ordered Mg₀.₅Cd₀.₂₅Zn₀.₂₅Se (space group P4̄m2, #115) (ε_biax = +1% in the (110) plane) was studied in r²SCANh, where its computed electronic band gap equals 2.7 eV.
F (space group P2₁/c, #14) was studied in MS-PBEl, where its computed electronic band gap equals 3.5 eV.
Within LDA+SOC, CsCl-type InPd (uniaxial strain ∥ [111]: +2.25%) is found to have a computed electronic band gap of 0.0 eV. Experimentally, unstrained InPd (B2, Pm-3m) has a band gap of 0 eV (a metal, no gap).
Within PBEsol, In₂ScN₃ (space group P3̄m1, #164) (ε_biax = -2.25% in the (0001) plane) is found to have a computed electronic band gap of 1.3 eV.